Calculated properties

Within RPBE//rev-vdW-DF2, SiHCl3* dissociation to SiHCl2* + Cl* on the (10-12) face of Si-terminated NbSi2 carrying 7.8 CH3 per nm² (simulation cell of 1.53 nm² in the surface plane) (remark: the surface itself rearranges; the barrier may be too high, as the path starts above the reactants' lowest state; the layer rearranges into a higher form than its reference, and a lower one may exist; may include a further rebuilding of the surface; the barrier may be too low, as DFT didn't follow the whole path; the reactant is unbound in this method, so this means little) is found to have an activation barrier from the adsorbed reactant of 2.95 eV.
an O vacancy with added NH near the interface of amorphous Al2O3 on amorphous In3GaZn2O8 (0.4 Å into the amorphous In3GaZn2O8 from interface 1) was studied in HISS (remark: one site in one model; a lower structure may be missing; the passivant doesn't stay bonded at the defect; includes a wider rearrangement of the stack; an unsure charge correction; not checked against measurements), where its passivation reaction energy (negative if exothermic) exchanging atoms with N2 molecules and H2 molecules (Fermi level at mid-gap of amorphous In3GaZn2O8) equals 0.54 eV and its passivation reaction energy (negative if exothermic) from NH3, releasing H2 (Fermi level at mid-gap of amorphous In3GaZn2O8) equals 1.77 eV.
Within DFT (r2SCAN), a Zn(Mg) center in cubic magnesium monoxide (MgO) [Fm-3m] (net magnetization 1 μB (q = +1), 0 μB (q = 0)) (remark: one charge would lose its carrier to a band; this method missed its lab check) is found to have a transition level above valence band (+1/0) of -0.14 eV and a transition level below conduction band (+1/0) of 5.83 eV.
TS1 for Mo–O cleavage by H3PO4 in the MoO3 cluster model MoO2(OH)-OMoO2OH in aqueous solution (3 further explicit waters, etchant at 1 mol/L, a path on which the metal first binds the new group; at this point: Mo-O forms and H transfer) was studied in B3LYP-D4/C-PCM, where its Mo-O distance (bond to the leaving group) equals 1.987 Å, its magnitude of the imaginary frequency equals 478 cm-1, its Mo-O distance (forming bond) equals 2.564 Å and its angle between the forming bond and the bond to the leaving group equals 78 degrees.
a normal near-interface Si-Si bond with F introduced at the site in model 2 of the SiO2/Si(001) stack (1.9 Å deep in Si, measured from interface 1) was studied in HISS (remark: one site in one model; the passivant doesn't stay bonded at the defect; the defect moves or rebonds away from this site; its rebonding leaves an atom further out short of a bond; not checked against measurements), where its binding energy (positive if bound) relative to a free F atom (Fermi level at the CBM of Si) equals 3.95 eV.
Within DFT (r2SCAN), an O atom (neighbours Ga at 1.93 Å (which has 4 O), In at 2.17 Å (5 O), In at 2.19 Å (5 O), In at 2.20 Å (5 O); 3.79 Å from the defect) at an O vacancy holding one H (charge +1; as H on metal; the missing O was bonded to 3 In; nearest metals In at 2.0 Å, In at 2.5 Å, In at 3.2 Å, In at 3.3 Å and Ga at 3.5 Å) in amorphous mixed oxide of indium, gallium and zinc in the atomic proportions 3:2:1 (remark: not checked against measurements; a learned potential made the glass; without the cell's charged background, about 0.2 eV higher per unit of positive charge; with the core hole its sign may differ) is found to have an initial-state O 1s binding-energy shift (relative to its element's mean in the defect-free film) of 0.63 eV and an initial-state O 1s binding-energy shift (relative to the same atom without the defect) of 0.36 eV.
The reaction Zn-O + H2 → Zn-H + H-O of one molecule with one Zn-O bond in amorphous ZnSnO3 (at one 2.06 Å bond picked as typical, with the attacked Zn bonded to 5 O, and the leaving O to 2 Sn and 2 Zn at angles of 104°, 109° and 110° to the bond, in the product) was studied in r2SCAN+rVV10 (remark: a learned potential made the glass; reducing the cations instead may be far more favourable; the attacked bond doesn't fully break), where its Bader charge of the attacked Zn equals 1.25 e, its Bader charge of the leaving O equals -1.29 e, its Bader charge of the molecule's attacking H equals -0.32 e and its Bader charge of the transferred H equals 0.64 e.
interstitial In in amorphous Ni50Ta50 (optimized from starting points in the largest free-volume pockets, avg. over sites) was studied in DFT (r2SCAN) (remark: a learned potential made the glass), where its Bader charge of In (at the easiest hop's saddle) equals -0.14 e, its Bader volume of In (at the easiest hop's saddle) equals 17.7 Å³, its magnetic moment of In (at the easiest hop's saddle) equals 0 μB and its distance from In to its nearest atom (at the easiest hop's saddle) equals 2.44 Å.
Within DFT (r2SCAN), F interstitial at the P-core 30° Shockley partial dislocation in cubic aluminum monophosphide (AlP) [F-43m] (Burgers vector 1/6⟨112⟩, line along ⟨110⟩, glide plane (111), core structure: glide set, with its core atoms paired along the line, one defect per 15.5 Å of line) (remark: this method missed its lab check in Si; the clean dislocation would itself be charged; includes the potential of a charged line, which depends on the cell) is found to have a binding energy to the dislocation (positive if they attract, charge -1) of 1.38 eV.
Y on Hf's site next to interstitial H in HfSiO4 [I41/amd] (charge +1, spin 1/2, about C1 symmetry) was studied in hybrid DFT (HSE06), where its net spin on all the H atoms equals 0.00 electrons, its net spin on all the Hf atoms equals -0.02 electrons, its net spin on all the O atoms equals 1.03 electrons, its net spin on all the Si atoms equals -0.01 electrons and its net spin on all the Y atoms equals 0.00 electrons.
Within DFT (r2SCAN), substitutional Cu on the Ge site at a perfect screw dislocation in cubic germanium (Ge) [Fd-3m] (Burgers vector 1/2⟨110⟩, line along ⟨110⟩, core structure: glide set, reconstructed with a double period, one defect per 16.1 Å of line) (remark: this method missed its lab check in Si) is found to have a binding energy to the dislocation (positive if they attract, charge -1) of 0.99 eV.
A Mo atom (in Cl3HMoO; bonded to O and 3 Cl, and to 2 O of the surface) of the adsorbed product of the step O-MoCl4* + H2O → O-MoCl3(OH)* + HCl (earlier: MoCl5 binds at O-H and loses Cl as HCl) on hydroxylated m-HfO2(-111) with terminal and bridging OH coverages of 2.3 and 2.3 nm⁻² (surface concentration Γ = 0.76 nm⁻²) was studied in r2SCAN ΔSCF on r2SCAN+rVV10 geometries (remark: its lab check passed, but had no case like this; its calibration, in a metal, may not carry over; the product may have lower forms; about the mean of a spin-split line; functionals disagree widely; less sure for a transition metal in a compound), where its core-level Mo 3d5/2 binding energy (from the vacuum level of the adsorbate-free surface, calibrated to one measured line) equals 237.00 eV.
the gas-phase ion-pair formation e⁻ + SbMe2(tBu) → SbMe2⁻ + tBu⁺ + e⁻ was studied in r2SCAN-D4//ωB97X-D3(BJ) (remark: not checked against measurements), where its thermochemical threshold energy at 0 K equals 7.87 eV.
Within HSE06 on r2SCAN geometries, an In atom (bonded to 5 O; 3.83 Å from the defect) at an O vacancy (charge +2; the missing O was bonded to 4 In; nearest metals In at 2.1 Å, In at 2.4 Å, In at 2.6 Å, In at 3.1 Å and In at 3.1 Å) in amorphous In-Zn oxide (In:Zn = 5:1) (remark: such values missed their lab check, which had only other elements; a learned potential made the glass; the sign means little, as η is near 1) is found to have a quadrupole coupling C_Q of ¹¹⁵In of -216 MHz.
O3 adsorbate on a clean GaP(110) substrate (coverage 0.80 per nm², reacted: split into O (on Ga and P), PO (with P from the surface, on Ga) and O (on Ga), 2 O-O bonds opened) was studied in r2SCAN+rVV10, where its net Bader charge on the adsorbate's original atoms equals -4.23 e and its vacuum level shift on adsorption equals -0.07 eV.
An O atom (bonded to 2 In and 2 Zn; 3.33 Å from the defect) at interstitial H (charge +1; as a hydroxyl; nearest metals Zn at 2.4 Å, In at 2.6 Å, In at 2.8 Å, In at 2.8 Å and In at 3.4 Å) in amorphous indium zinc oxide with an atomic In:Zn ratio of 2:1 was studied in HSE06 on r2SCAN geometries (remark: such values missed their lab check; a learned potential made the glass; includes a lasting rearrangement of the glass), where its quadrupole coupling C_Q of ¹⁷O equals 2.10 MHz.
The O atom (of those within 4 Å) whose 1s level changes most at an O vacancy (charge 0) in amorphous indium gallium oxide with an atomic In:Ga ratio of 3:1 was studied in DFT (r2SCAN) (remark: such values missed their lab check; a learned potential made the glass; some sites may ionize in a larger cell; some sites aren't minima in HSE06; some sites include a lasting rearrangement of the glass), where its size of the quadrupole coupling C_Q of ¹⁷O (mean over the 3 sites where it's bonded to 3 In and 1 Ga) equals 2.17 MHz, its size of the quadrupole coupling C_Q of ¹⁷O (mean over the 5 sites where it's bonded to 4 In) equals 2.13 MHz and its size of the quadrupole coupling C_Q of ¹⁷O (mean over the 3 sites where it's bonded to 1 In and 2 Ga) equals 4.81 MHz.
Within ωB97X-D3(BJ), the transition state of the gas-phase oxidative addition Rh(hfac)(CO) + CH3OH → RhH(CH3O)(hfac)(CO) (singlet path; hfac: hexafluoroacetylacetonate) is found to have a magnitude of the imaginary frequency of 1021 cm-1 and a total Hirshfeld charge on the first reactant's atoms of 0.15 e.
the gas-phase ligand exchange RhCl3 + Si(CH3)3(N(CH3)2) → Rh(N(CH3)2)Cl2 + SiCl(CH3)3 was studied in ωB97X-D3(BJ) (remark: a ground state's spin is unsure), where its reaction entropy at 298 K and 1 bar equals 14.1 J/(mol K) and its zero-point contribution to the reaction enthalpy equals -2.0 kJ/mol.
The reaction SbH2* → SbH* + H* (decomposition of an adsorbed fragment; the group's H moves to a surface Si atom that is three or more bonds from its site, and its Sb atom bonds to a surface Si atom that is bonded to its site) at the two atoms of one dimer (Si-SbH2 and Si-H) on otherwise clean Si(001)-2×1 (2.36 nm² cell) was studied in rev-vdW-DF2//r2SCAN+rVV10 (remark: r2SCAN+rVV10 missed its lab check on barriers; a bare dimer is flat rather than buckled in some state; a spin crossing wasn't calculated; its electronic state is in doubt; the forward barrier counts from a state in which a bond has already changed), where its activation barrier (from an intermediate) equals 0.61 eV and its reverse barrier (from an intermediate) equals 0.57 eV.
A Ge(Ga)-Fe(Ga) pair in wurtzite gallium mononitride [P63mc] (charge +1, spin 5/2, about Cs symmetry, nucleus: Ga with 4 N at 1.93 to 1.99 Å, 3.18 Å from the atom with the most spin, mean of 2 alike) was studied in hybrid DFT (HSE06) (remark: the isotropic part lacks core polarization), where its principal ⁶⁹Ga hyperfine value (smallest in size) equals 5.43 MHz, its principal ⁶⁹Ga hyperfine value (middle in size) equals 6.20 MHz and its principal ⁶⁹Ga hyperfine value (largest in size) equals 8.95 MHz.
the gas-phase ligand exchange Ti(CH3)2Cp2 + AlCl3 → Ti(CH3)Cp2Cl + Al(CH3)Cl2 was studied in transition-state theory with Eckart tunneling on r2SCAN-D4//ωB97X-D3(BJ) (remark: not checked against measurements; overstated, as the saddle lies below the reactants), where its log10 of the rate constant in cm³ molecule⁻¹ s⁻¹ (100 °C, high-pressure limit) equals -9.6, its log10 of the rate constant in cm³ molecule⁻¹ s⁻¹ (200 °C, high-pressure limit) equals -9.8, its log10 of the rate constant in cm³ molecule⁻¹ s⁻¹ (300 °C, high-pressure limit) equals -10.7 and its log10 of the rate constant in cm³ molecule⁻¹ s⁻¹ (400 °C, high-pressure limit) equals -11.4.
aqueous-phase [WCl2(OH)2(H2O)2] (octahedral, S = 1) was studied in B3LYP-D4/C-PCM with no outer waters, where its highest harmonic wavenumber equals 3788 cm-1.
Within rev-vdW-DF2, the band of the free N-H stretch of hydrogen-bonded NH2 bonded to Hf and Si (one mode per cell) at the reacting site before the step N-HfCl2(NH2)* + NH3 → N-HfCl(NH2)2* + HCl (earlier: HfCl4 binds at N-H and loses Cl as HCl, then NH3 replaces the grafted group's Cl with NH2, releasing HCl) on NH2/NH-terminated β-Si3N4(0001) (6.0 NH2 nm⁻², 6.0 NH nm⁻²) (lateral cell size 1.5 nm²) (remark: such values missed their lab check in r2SCAN+rVV10) is found to have a harmonic wavenumber of 3337 cm-1.
Within DFT (r2SCAN), an O atom (of a hydroxyl; neighbours Ga at 2.02 Å (which has 5 O), Ga at 2.04 Å (6 O), Ga at 2.23 Å (5 O); H at 0.969 Å; 0.97 Å from the defect) at interstitial H (charge -1; as a hydroxyl; nearest metals Ga at 2.4 Å, Ga at 2.5 Å, In at 2.6 Å, Ga at 2.7 Å and In at 2.9 Å) in amorphous mixed oxide of indium, gallium and zinc in the atomic proportions 2:3:1 (remark: not checked against measurements; a learned potential made the glass; it may ionize in a larger cell; metals trap two of the electrons, and in HSE06 such forms are almost never as stable as charge +1; without the cell's charged background, about 0.2 eV higher per unit of positive charge; with the core hole its sign may differ) is found to have an initial-state O 1s binding-energy shift (relative to its element's mean in the defect-free film) of 0.75 eV and an initial-state O 1s binding-energy shift (relative to the same atom without the defect) of 1.66 eV.
Within PBEsol on HSE06 geometries, an O(i)-Zr(La) pair in A-lanthanum sesquioxide (charge +2, spin 1/2, about C1 symmetry, nucleus: La with 7 O at 2.34 to 2.74 Å, 4.76 Å from the atom with the most spin) (remark: the isotropic part lacks core polarization) is found to have an isotropic ¹³⁹La hyperfine coupling a of 8.84 MHz and an axial ¹³⁹La hyperfine coupling b (A∥ = a + 2b) of 5.47 MHz.
Within harmonic transition-state theory on r2SCAN+rVV10//rev-vdW-DF2, the reaction Si3H8* → SiH3SiH2SiH2* + H* on Ru/Si-terminated CsCl-type RuSi(110) precovered with 3.1 PF3 per nm² (0.97 nm² cell) (remark: the same calculation in rev-vdW-DF2 missed its lab check on clean surfaces' barriers; an adsorbate has partly split; it may split as it lands) is found to have a log10 of the forward rate constant in s⁻¹ (200 °C) of 13.0, a log10 of the forward rate constant in s⁻¹ (300 °C) of 13.1 and a log10 of the forward rate constant in s⁻¹ (400 °C) of 13.0.
Ru on Al's site in wurtzite AlN [P63mc] (charge +1) was studied in PBEsol (partly with r2SCAN force constants) + T-matrix (remark: not checked against measurements; the defect's scattering is probably a little low; a charged defect's resonance can depend on the cell's size; from a small supercell, whose images affect the defect strongly), where its lowest resonant phonon-scattering frequency (sharp or broad, from the scattering phase shifts) equals 2.6 THz.
An O atom (bonded to 1 Ga and 3 Zn; 3.77 Å from the defect) at an O vacancy holding one H (charge +1; as H on metal; the missing O was bonded to 1 Ga and 3 Zn; nearest metals Zn at 1.6 Å, Ga at 2.3 Å, Zn at 2.5 Å, Ga at 3.0 Å and Zn at 3.2 Å) in amorphous mixed oxide of indium, gallium and zinc in the atomic proportions 1:3:6 was studied in DFT (r2SCAN) (remark: such values missed their lab check; a learned potential made the glass), where its quadrupole coupling C_Q of ¹⁷O equals -3.14 MHz and its field-gradient asymmetry η equals 0.49.
Within DFT (r2SCAN), B solute diffusion along the fcc-Ir Σ7 (321)/[-111] symmetric tilt GB (remark: this method missed its lab check) is found to have an activation energy including any defect formation (along [-111]) of 0.92 eV, an activation energy including any defect formation (along [1-45]) of 1.80 eV, an activation energy in the easiest direction minus the bulk's of -1.48 eV and an activation energy in the easiest direction minus the bulk's, plus the segregation energy of -3.12 eV.
The band of the Hf-Cl stretch of Cl bonded to Hf (one mode per cell) at the reacting site after the step HfCl4 → HfCl3* + Cl* on bare β-Ga2O3(010) (1.4 nm² cell) was studied in rev-vdW-DF2 (remark: other bonds also changed, which the equation doesn't show; the product may have lower forms), where its mean length of the stretching bonds equals 2.319 Å.
Within ωB97X-D3(BJ), gaseous Nb(N(CH3)2)4(OOH) is found to have a dipole moment of 2.49 D.